DFT results

A Si dopant on a P site in LaP7 in P21/c was studied in the study of a defect (r2SCAN, along one configuration coordinate), where its defect's Huang-Rhys factor equals 8.1 and its room-temperature width of the acceptor's emission band equals 0.28 eV. A N dopant on an O site in C6H4B2O4 in Pbca was studied in the study of a defect (r2SCAN+rVV10, along one configuration coordinate), where its defect's Huang-Rhys factor equals 5.6 and its room-temperature width of the acceptor's emission band equals 0.627 eV. A Si dopant on a P site in ZnIn2SnP4 in I-42m was studied in the study of a defect (r2SCAN, along one configuration coordinate), where its defect's Huang-Rhys factor equals 5.5 and its room-temperature width of the acceptor's emission band equals 0.23 eV. Ge on As's site in MgAs2 in I4122 was studied in the study of a defect (r2SCAN, along one configuration coordinate), where its defect's Huang-Rhys factor equals 16.4 and its room-temperature width of the acceptor's emission band equals 0.32 eV.